First-principles data

S for Si in plane 1 (site 5, with 6 Ti and 2 Si as neighbours) at a contact of amorphous Ti0.50Si0.50 on Si, wide sample 8 was studied in a tunnelling model on r²SCAN (VASP, relaxed), where its log base 10 of the area-specific contact resistance in Ω cm² equals -9.12.